DFT results

SrYAgS3 (C2/m); r2SCAN+rVV10; theoretical energy gap 1.86 eV
La4B2Cl5 (Immm), nonmagnetic calculation; r²SCAN; theoretical energy gap 0.00 eV
γ-TiFeH2 (Cmmm); r²SCAN; theoretical energy gap 0.00 eV
Li2WSe4 (I-42m); DD-r2SCANH with spin-orbit coupling; theoretical energy gap 2.63 eV
TlAuF4 (P3_1); HSE; theoretical energy gap 3.05 eV
BaSiO3 (P2_12_12_1), start: r²SCAN; GW (G0W0 from r2SCAN); theoretical energy gap 7.50 eV
LuHf2TaO8 (P2); DD-r2SCANH with spin-orbit coupling; theoretical energy gap 6.29 eV
Sc2Ti2As3 (I2_13); r²SCAN; theoretical energy gap 0.00 eV
CaPb2F6 (P-62m); HSE; theoretical energy gap 4.15 eV
BaAu2Te2 (Pnma); HSE; theoretical energy gap 0.88 eV
(PCl3)(P4O9) (Cm); r2SCAN+D4; theoretical energy gap 5.00 eV
BaMo2O5(SeO3)2 (Cmc2_1); an optimally tuned hybrid with spin-orbit coupling; theoretical energy gap 4.78 eV